HSE06 hybrid DFT predicts that ordered Sn₀.₂₅Ge₀.₇₅ (R3̄m) ([112̄0] axis strained uniaxially by +2%) has a D(E) averaged from about 0.2 eV below to about 0.2 eV above EF of 0.028 states/eV per atom, a strain-induced change in total energy of 3.265 meV atom⁻¹ and a stress along the uniaxial loading direction (positive for tension) of 2.012 GPa. LAK predicts that MgCdAg2 (Fm-3m) has a D(E) averaged from about 0.2 eV below to about 0.2 eV above EF of 0.267 states/eV per atom and an average Fermi velocity of 14.11 10⁵ m/s. DFT-LDA gives W₅Mo₄ (I4/mmm) a D(E) averaged from about 0.2 eV below to about 0.2 eV above EF of 0.531 states/eV per atom. r2SCAN meta-GGA gives ScAuAg₂ (P4mm) a D(E) averaged from about 0.2 eV below to about 0.2 eV above EF of 0.416 states/eV per atom, an average Fermi velocity of 5.920 10⁵ m/s, a free-carrier plasma energy averaged over all directions of 5.093 eV, an in-plane Drude plasma frequency of 4.611 eV, a Drude plasma frequency for light polarized along c of 5.940 eV and an orientation-averaged ρλ product of 13.03 10⁻¹⁶ Ω m². optB86b-vdW predicts that AgCuAl2 (Cm) has a D(E) averaged from about 0.2 eV below to about 0.2 eV above EF of 0.327 states/eV per atom and an average Fermi velocity of 9.346 10⁵ m/s. MN15-L gives Ti3VSi4 (Pmmm) a D(E) averaged from about 0.2 eV below to about 0.2 eV above EF of 0.567 states/eV per atom. HSE03 gives GdInAl₃ (I4mm) (remark: not the ground state) a D(E) averaged from about 0.2 eV below to about 0.2 eV above EF of 0.451 states/eV per atom, a spin polarization near EF of -0.35 % and a maximum local spin moment of 7.247 μB. AM05 gives NiAu₂In₄ (R3̄m) (in the PdAu₂In₄ lattice) a D(E) averaged from about 0.2 eV below to about 0.2 eV above EF of 0.434 states/eV per atom. DFT-LDA predicts that Ga₃SeS (P2/m) has a D(E) averaged from about 0.2 eV below to about 0.2 eV above EF of 0.271 states/eV per atom. DFT (PBEsol) predicts that CaGd2InS (P4/mmm) (remark: not the ground state) has a D(E) averaged from about 0.2 eV below to about 0.2 eV above EF of 1.064 states/eV per atom, a spin polarization near EF of -59.81 %, a G_VRH of 34.48 GPa, a VRH Young's modulus of 85.45 GPa, an elastic stiffness c11 of 152.1 GPa and an elastic stiffness c12 of 11.12 GPa. r²SCAN-L gives BaGa₂ (I4₁/amd) a D(E) averaged from about 0.2 eV below to about 0.2 eV above EF of 1.022 states/eV per atom. MS2 predicts that Ge2Sn5Si (Cmm2) (+3% biaxial strain in the (001) plane, other dimensions held) has a D(E) averaged from about 0.2 eV below to about 0.2 eV above EF of 0.102 states/eV per atom. r²SCAN+rVV10 predicts that Ti₃STe₅ (P3m1) has a D(E) averaged from about 0.2 eV below to about 0.2 eV above EF of 0.416 states/eV per atom, a G_VRH of 20.24 GPa, a VRH Young's modulus of 49.79 GPa, an elastic stiffness c11 of 90.79 GPa, an elastic stiffness c12 of 22.63 GPa and an elastic stiffness c13 of 12.54 GPa. DFT (PBEsol) gives LiNiAl2 (Fm-3m) a D(E) averaged from about 0.2 eV below to about 0.2 eV above EF of 0.251 states/eV per atom, an average Fermi velocity of 9.197 10⁵ m/s, a free-carrier plasma energy averaged over all directions of 6.823 eV and an orientation-averaged ρλ product of 9.999 10⁻¹⁶ Ω m². BEEF-vdW gives CdAgPt₂In₂ (P4̄m2) a D(E) averaged from about 0.2 eV below to about 0.2 eV above EF of 0.456 states/eV per atom. optB88-vdW gives HfPd2Cu (I4/mmm) a D(E) averaged from about 0.2 eV below to about 0.2 eV above EF of 0.386 states/eV per atom and an average Fermi velocity of 5.369 10⁵ m/s. DFT-LDA gives LaRhSi (P4/nmm) a D(E) averaged from about 0.2 eV below to about 0.2 eV above EF of 0.453 states/eV per atom. DFT-LDA gives Sc₄In₂AsTe (Cmmm) a D(E) averaged from about 0.2 eV below to about 0.2 eV above EF of 0.697 states/eV per atom. r2SCAN meta-GGA gives CV₂ (P3̄m1) a D(E) averaged from about 0.2 eV below to about 0.2 eV above EF of 0.417 states/eV per atom. r2SCAN meta-GGA gives Ni4Cu3 (R3) a D(E) averaged from about 0.2 eV below to about 0.2 eV above EF of 0.832 states/eV per atom, a spin polarization near EF of -60.64 % and a maximum local spin moment of 0.549 μB. WC predicts that ScZrRuPt (F4̄3m) has a D(E) averaged from about 0.2 eV below to about 0.2 eV above EF of 0.750 states/eV per atom and an average Fermi velocity of 4.455 10⁵ m/s. r²SCAN+SOC predicts that SrCu (R3̄m) has a D(E) averaged from about 0.2 eV below to about 0.2 eV above EF of 0.539 states/eV per atom and an average Fermi velocity of 5.210 10⁵ m/s. MS0 predicts that PdSn₂ (Fm3̄m) ([001] axis strained uniaxially by +3%) has a D(E) averaged from about 0.2 eV below to about 0.2 eV above EF of 0.354 states/eV per atom, an average Fermi velocity of 9.806 10⁵ m/s and a stress along the uniaxial loading direction (positive for tension) of 2.345 GPa. OFR2 predicts that WPt₂Ni (I4/mmm) (in the WRu₂Ni lattice) has a D(E) averaged from about 0.2 eV below to about 0.2 eV above EF of 0.625 states/eV per atom, an average Fermi velocity of 3.657 10⁵ m/s and a maximum local spin moment of 0.000 μB. r²SCAN+rVV10 gives TiMoS₃Se (Cm) (in the TiZrS₃Se lattice) a D(E) averaged from about 0.2 eV below to about 0.2 eV above EF of 0.302 states/eV per atom, a spin polarization near EF of 98.84 % and a maximum local spin moment of 1.548 μB. r2SCAN meta-GGA predicts that A15 V3Ir (Pm-3n) (+2.25% shear strain between [001] and [110]) has a D(E) averaged from about 0.2 eV below to about 0.2 eV above EF of 0.519 states/eV per atom, a strain-induced change in total energy of 2.355 meV atom⁻¹ and a shear stress τ of 2.496 GPa. r²SCAN+rVV10 gives Sr₂PtAl (R3m) a D(E) averaged from about 0.2 eV below to about 0.2 eV above EF of 0.771 states/eV per atom and an average Fermi velocity of 4.458 10⁵ m/s. HSE06 hybrid DFT predicts that Sr₂IrGe (R3m) has a D(E) averaged from about 0.2 eV below to about 0.2 eV above EF of 0.723 states/eV per atom and an average Fermi velocity of 4.591 10⁵ m/s. SOGGA predicts that CsKIn2Pb2 (P4mm) (+2.25% shear strain between [100] and [001]) (remark: doubtful) has a D(E) averaged from about 0.2 eV below to about 0.2 eV above EF of 0.163 states/eV per atom. optB86b-vdW predicts that Sn₂TaSe₄Te₂ (C2/m) (biaxial ε∥ = -0.5%, (001) plane) has a D(E) averaged from about 0.2 eV below to about 0.2 eV above EF of 0.505 states/eV per atom. DFT-LDA gives Ba2CuAu (P63/mmc) (+1.5% uniaxial strain along [1-100]) a D(E) averaged from about 0.2 eV below to about 0.2 eV above EF of 0.647 states/eV per atom, a strain-induced change in total energy of 0.883 meV atom⁻¹ and a stress along the uniaxial loading direction (positive for tension) of 0.580 GPa. r²SCAN+D3(BJ)-ATM gives Sc₄AgAl₃ (I4/mmm) a D(E) averaged from about 0.2 eV below to about 0.2 eV above EF of 0.600 states/eV per atom.